{"formula": "Ag3Cu7 (110) surface", "sg": "Pmmm", "case": "6.1 Å thick layer", "xc": "WC", "remark": "doubtful", "DOS within ~0.2 eV of EF [states/eV per atom]": 0.378}